DFT results

1. CrMoAs2(110) slab [Pmc2_1], 8.7 Å thin film: PBEsol (remark: doubtful) magnetization M 0.09 Bohr magnetons per atom
2. B3 aluminum phosphide, point defect Mo_Al, 1 out of 27: PBEsol (remark: doubtful: the moment doesn't fit the electron count, so bands are partly filled on this k-mesh) net spin magnetic moment per cell 1.748 μ_B, maximum local spin moment 0.880 μ_B